Q: What does DFT (r2SCAN) give for tetragonal HfZr2O6 (space group I41/amd)?
A: The heat of formation is -3.72 eV/atom.

Task: estimate the hybrid DFT (HSE06) result for tetragonal Cs3(AsF6)F (space group P4/mbm).
Answer: calculated minimum direct energy gap 1.91 eV

Q: What does r²SCAN+U+rVV10 give for tetragonal K4W2OCl10 (space group I4/mmm)?
A: The density is 3.40 g/cm³ and the decomposition energy ΔEd (compound minus competing phases) is -20 meV atom⁻¹.

Q: What does DFT (r2SCAN) give for reidite (ZrSiO4)?
A: The heat of formation is -3.35 eV/atom.
Experiment gives ZrSiO4 (zircon, I41/amd) a formation enthalpy of -2033.4 kJ/mol.

Q: What does DFT-PBEsol give for V7Mn5C4 (space group P4/mmm)?
A: The largest atomic magnetic moment is 0.73 μ_B, the μ0M is 0.16 T and the abs((N_↑ − N_↓)/(N_↑ + N_↓)) at EF is 46 %.

Task: estimate the DFT (r2SCAN) result for monoclinic ScNbMoO7 (space group Cm).
Answer: density 4.21 g/cm³ and atomisation energy per atom 6.39 eV/atom

Task: estimate the DFT (r2SCAN) result for orthorhombic ordered Mg0.6Zn0.4O (space group Cmcm).
Answer: heat of formation -2.38 eV/atom

Q: What does hybrid DFT (HSE06) give for rhombohedral LiLaRe2O6 (space group R3)?
A: The calculated minimum direct energy gap is 2.64 eV, the density is 8.68 g/cm³ and the decomposition energy ΔEd (compound minus competing phases) is 115 meV atom⁻¹.

Q: What does r²SCAN+rVV10 give for Bi2PtO5 (space group Immm) (no spin)?
A: The volume is 13.5 Å^3/atom.

Task: estimate the r²SCAN, with a core hole result for monoclinic Ga3Al10O17 (space group C2/m) (element: Ga).
Answer: mean Ga 2p3/2 core-level binding energy from core-hole calculations 1118.26 eV and ΔEB of Ga 2p3/2 (max − min over sites) 1.71 eV

Task: estimate the DFT (r2SCAN) result for rhombohedral BaLa3O3 (space group R3m).
Answer: volume 21.9 Å^3/atom

Task: estimate the DFT (r2SCAN) result for cubic FePd6Ag (space group Fm-3m).
Answer: incompressibility 173 GPa